| Compound | Space group | System | Theory | Result |
|---|---|---|---|---|
| epsilon1-Cu3Ge | Pmmn | +1.5% biaxial strain in the (001) plane, other dimensions held | DFT-PBEsol | lowest q = 0 optical phonon frequency ν_opt (minus sign if imaginary) 100.1 cm^-1 |
| Ga2SeTe2 | Cc | (010)-plane biaxial strain: -1.5%, cell clamped out of plane | DFT-PBEsol | lowest q = 0 optical phonon frequency ν_opt (minus sign if imaginary) 35.64 cm^-1 |
| MnRuPdAl | F-43m | at the lattice parameters of MnRuNiAl | PET-OMat-S (machine-learned potential) | lowest q = 0 optical phonon frequency ν_opt (minus sign if imaginary) 203.9 cm^-1 |
| Ca4P2ClI | R-3m | - | DFT-HSE06 | lowest q = 0 optical phonon frequency ν_opt (minus sign if imaginary) 48.41 cm^-1 |
| NiAs-type AuSn | - | - | HSE12s | lowest q = 0 optical phonon frequency ν_opt (minus sign if imaginary) 49.92 cm^-1 |
| Ag2CdGeS4 | I-42m | at the lattice parameters of Ag2CdSnS4 | DFT-r2SCAN | lowest q = 0 optical phonon frequency ν_opt (minus sign if imaginary) 40.41 cm^-1 |
| MgCu2HfTe4 | I-42m | (001)-plane biaxial strain: -3% | r2SCAN+D3(BJ) | lowest q = 0 optical phonon frequency ν_opt (minus sign if imaginary) 40.39 cm^-1 |
| spinel cadmium gallate | Fd-3m | - | r2SCAN+D3(BJ) | lowest q = 0 optical phonon frequency ν_opt (minus sign if imaginary) 133.8 cm^-1; mean electronic dielectric constant ε∞ 4.087; long-wavelength index of refraction (isotropic average) 2.022; ne − no 0.000 |
| L10 NiFe | P4/mmm | +1.5% biaxial strain in the (110) plane | DFT (LDA) | lowest q = 0 optical phonon frequency ν_opt (minus sign if imaginary) 196.2 cm^-1 |
| AgCu8 | I4/mmm | (001)-plane biaxial strain: +0.8% | DFT-r2SCAN | lowest q = 0 optical phonon frequency ν_opt (minus sign if imaginary) 63.07 cm^-1 |
| KInO2 | P63/mmc | +2% biaxial strain in the (11-20) plane | DFT-PBEsol | lowest q = 0 optical phonon frequency ν_opt (minus sign if imaginary) 47.33 cm^-1; mean electronic dielectric constant ε∞ 3.980; long-wavelength index of refraction (isotropic average) 1.995 |
| GaCl2I | C2/m | - | HSE06+D3 | lowest q = 0 optical phonon frequency ν_opt (minus sign if imaginary) 28.66 cm^-1 |